{"formula": "otherwise H-covered Si(110)", "case": "reaction H2O(g) → OH* + H* (dissociative adsorption) at two bonded surface atoms (bare Si and bare Si), 1.25 nm² cell", "xc": "transition-state theory on rev-vdW-DF2//r2SCAN+rVV10", "remark": "r2SCAN+rVV10 missed its lab check on barriers", "lg(k/s⁻¹), adsorbed state → TS, at 800 °C": 10.9, "lg(k/s⁻¹), adsorbed state → TS, at 1000 °C": 11.2}